First-principles data

r²SCAN run on monoclinic BeCN2 [Pc, no. 7] finished: formation energy = -0.48 eV/atom
r²SCAN run on MgBe2H6 [C2/c] finished: formation energy = -0.14 eV/atom